First-principles data

formula; space group; case; theory; remark; result
HfZr2Ni4Ge4; Immm; +1% uniaxial strain along [100]; optB88-vdW; -; calculated band gap 0.0 eV
WRh3; I4/mmm; -; hybrid DFT (HSE06); -; calculated band gap 0.0 eV
C₃H₇NO₂Se; P2₁2₁2₁, orthorhombic; -; rVV10; doubtful; harmonic mean of the directional hole effective masses 6.497 m_e
BaSiP2O8; C2/m; -2.4% biaxial strain in the (001) plane; DFT (r2SCAN); -; effective mass of electrons 0.56 m_e
Ag₈Ga; I4/mmm, tetragonal; -; vdW-DF2; -; ΔH_f 0.0 eV per atom
Ba₂CoPtN; P4/mmm, tetragonal; at 2 GPa; PBEsol+DMFT; -; "maximum dynamically screened moment of a d shell in the paramagnetic state 1.545 μB; largest unscreened (instantaneous) d-shell local moment 1.920 μB"
VMo₂C₂; R3̄m, rhombohedral; -; hybrid DFT (HSE06); -; calculated band gap 0.0 eV
MnFe₄; C2/m, monoclinic; +3.6% biaxial strain in the (001) plane; PBEsol+DMFT; -; "maximum dynamically screened moment of a d shell in the paramagnetic state 2.168 μB; largest unscreened (instantaneous) d-shell local moment 2.819 μB"